Calculated properties

[r²SCAN] Ge, H at an interstitial site adjacent to Sb at a substitutional site, at the measured lattice, charge 0, C3v symmetry, atom: the defect's H, with 1 Ge as neighbours (remark: the cell may be too small): single-atom (Einstein) wavenumber (stiffest axis, with all other atoms held) = 1721 cm-1, single-atom (Einstein) wavenumber (middle axis, with all other atoms held) = 755 cm-1, single-atom (Einstein) wavenumber (softest axis, with all other atoms held) = 753 cm-1
[transition-state theory on r²SCAN+rVV10] clean C54-TiSi2(001), ethanol adsorbed, 1.57 nm² surface unit cell (remark: not checked against measurements; the slab has a lower form): Arrhenius activation energy of molecular desorption (250 °C) = 1.13 eV, log10 of the prefactor of molecular desorption in s⁻¹ (250 °C) = 16.2, log10 of the rate constant of molecular desorption in s⁻¹ (150 °C) = 2.7, log10 of the rate constant of molecular desorption in s⁻¹ (250 °C) = 5.3, log10 of the rate constant of molecular desorption in s⁻¹ (350 °C) = 7.1, log10 of the rate constant of molecular desorption in s⁻¹ (450 °C) = 8.3
[LC-ωPBE-D3(BJ)/SMD//B3LYP-D4] aqueous cleavage of the Si-O bond of Si(OH)-O at a corner of the cage Si4O6, whose other corners bear H (a cluster model of SiO2) by water, +3 explicit H2O, pure H2O, associative (remark: this method missed its lab check; the change with temperature is unreliable): log10 of the Eyring rate per bond in s⁻¹ (80 °C, in pure water) = 2.3, log10 of the Eyring rate per bond in s⁻¹ (160 °C, in pure water) = 2.6
[r²SCAN+rVV10] bond-switch-generated a-SiO2 of normal density, one CH4 molecule, solute at rest in its lowest-energy site in one amorphous cell, centred 2.83 Å from the nearest atom of the solute-free host, minimum solute–host separation r(H–O) = 2.39 Å (remark: the glass is a bond-switching model): harmonic wavenumber of the guest with the glass held still (7th highest mode) = 1330 cm-1, harmonic wavenumber of the guest with the glass held still (8th highest mode) = 1320 cm-1, harmonic wavenumber of the guest with the glass held still (9th highest mode) = 1310 cm-1, harmonic wavenumber of the guest with the glass held still (10th highest mode) = 320 cm-1, harmonic wavenumber of the guest with the glass held still (11th highest mode) = 240 cm-1, harmonic wavenumber of the guest with the glass held still (12th highest mode) = 200 cm-1
[r²SCAN] sapphire (Al2O3), Li at an interstitial site: Bader charge of the Li atom (defect charge +1) = 0.86 e
[HSE06 + transition-state theory with r²SCAN prefactors] (H2)_i in low-density a-InGaZnO4 (ρ = 4.75 g cm⁻³), void-adjacent site average (remark: a learned potential made the glass; not checked against measurements): log10 of the lowest-barrier hop's rate per second (charge 0, from H2 to one H on metal and a hydroxyl, at 100 °C) = 6.9, log10 of the lowest-barrier hop's rate per second (charge 0, from H2 to one H on metal and a hydroxyl, at 250 °C) = 8.2, log10 of the lowest-barrier hop's rate per second (charge 0, from H2 to one H on metal and a hydroxyl, at 400 °C) = 8.9
[B3LYP-D4/C-PCM] the intermediate in the aqueous cleavage of the Si-N bond of Si(NH2)3-NHSiF3 (a cluster model of silicon nitride) by OH⁻, 3 further explicit waters, etchant at 1 mol/L, associative path; at this point: adduct: Si-N distance (bond to the leaving group) = 1.917 Å, Si-O distance (new bond) = 1.816 Å, angle between the new bond and the bond to the leaving group = 178 degrees
[HISS] hexagonal La2O3 [P-3m1], vacancy of O, on the O site with 6 La neighbours at a mean 2.73 Å, net spin 1 μB at charge +1 and 0 μB at charge 0 (remark: the host also self-traps holes; such values missed their lab check): emission width at 0 K (hole capture at charge 0) = 0.40 eV
[rev-vdW-DF2] (110) facet of NiAl, Al/Ni-terminated, with adsorbed NH3, 0.94 nm² surface supercell (remark: not checked against measurements): mean adsorption energy per adsorbate (negative if bound) (1.1 per nm²) = -0.88 eV, mean adsorption energy per adsorbate (negative if bound) (2.1 per nm²) = -0.80 eV, mean adsorption energy per adsorbate (negative if bound) (3.2 per nm²) = -0.71 eV, mean adsorption energy per adsorbate (negative if bound) (4.3 per nm²) = -0.66 eV, mean adsorption energy per adsorbate (negative if bound) (5.3 per nm²) = -0.53 eV, mean adsorption energy per adsorbate (negative if bound) (6.4 per nm²) = -0.44 eV
[ωB97M-V/SMD//B3LYP-D4] Si(GeH3)F2-GeH3 + HO2⁻ reaction in aqueous solution (Si–Ge bond oxidation, SiGe cluster model), with 3 extra water molecules treated explicitly, 1 mol L⁻¹ etchant, oxidation via a multistep mechanism (remark: this method missed its lab check; the change with temperature is unreliable; another path, with a much lower barrier, may be taken instead; ωB97M-V's barriers for Ge and SiGe are far above those from measured etch rates): Gibbs energy barrier at 80 °C (largest rise from the reactants or any minimum reached first) = 32.6 kJ/mol, log10 of the Eyring rate per bond in s⁻¹ (80 °C, 1 mol/L of etchant) = 8.0
[CCSD(T)//ωB97X-D3(BJ)] gas-phase oxidative addition of Si2H6 to Ru(CO)3 to form Ru(SiH3)2(CO)3 (remark: the same calculation in ωB97M-V missed its lab check on transition metals' reaction enthalpies): reaction enthalpy at 298 K = -201.9 kJ/mol
[harmonic transition-state theory on optB88-vdW//rev-vdW-DF2] Hf(HN(CH3)2)(NH2)* → Hf(NH2)* + HN(CH3)2* on HfN(100) (mixed Hf/N termination) (remark: the same calculation in rev-vdW-DF2 missed its lab check on barriers; the program warned about an electronic state; no saddle, as the path falls straight to the products): log10 of the forward rate constant in s⁻¹ (200 °C) = 4.2, log10 of the forward rate constant in s⁻¹ (300 °C) = 5.5, log10 of the forward rate constant in s⁻¹ (400 °C) = 6.4, log10 of the backward rate constant in s⁻¹ (300 °C, per site at unit coverages) = 6.8
[r²SCAN] amorphous 5:1:6 indium-gallium-zinc oxide, O atom (bonded to 2 In and 2 Zn; to 1 In and 2 Zn without the defect; 2.80 Å from the defect) at interstitial H (charge -1; as H on metal; nearest metals In at 1.8 Å, Zn at 2.2 Å, Zn at 2.5 Å, Zn at 3.2 Å and In at 3.3 Å) (remark: not checked against measurements; a learned potential made the glass; usually not the lowest form at this charge; without the cell's charged background, about 0.2 eV higher per unit of positive charge; with the core hole its sign may differ): initial-state O 1s binding-energy shift (relative to its element's mean in the defect-free film) = 0.15 eV, initial-state O 1s binding-energy shift (relative to the same atom without the defect) = 0.33 eV
[GGA-PBEsol] hydroxylated (-111) surface of monoclinic HfO2 with 2.3 terminal OH/nm² and 2.3 bridging OH/nm², band of the O-H stretch of weakly hydrogen-bonded OH bonded to Hf (one mode per cell) at the reacting site after the step Mo(CO)6 → Mo(CO)5* + CO, 1.3 nm² supercell (remark: such values missed their lab check in r2SCAN+rVV10; the product may have lower forms): harmonic wavenumber = 3682 cm-1
[ωB97M-V/C-PCM//B3LYP-D4] aqueous Si-Si cleavage reaction between HF and the SiH2(OH)-SiH3 cluster model of silicon, 3 additional explicit water molecules, 1 M etchant, associative pathway, not the lowest path found (remark: this method missed its lab check): Gibbs energy barrier at 25 °C (largest rise from the reactants or any minimum reached first) = 94.2 kJ/mol
[scalar-relativistic LDA] neutral Al atom interacting with a neutral Cl atom in vacuum, lowest electronic state obtained, classical binary collision, repulsive part of the potential only, energy in the centre-of-mass frame (remark: not checked against measurements): momentum-transfer cross section (at 100 eV) = 2.99 Å², momentum-transfer cross section (at 300 eV) = 1.56 Å², momentum-transfer cross section (at 1000 eV) = 0.713 Å², momentum-transfer cross section (at 3000 eV) = 0.291 Å²